Simulation summary

TiCu2 (Cmcm, #63), (001)-oriented surface, thickness t = 10.9 Å / WC / work function: 4.5 eV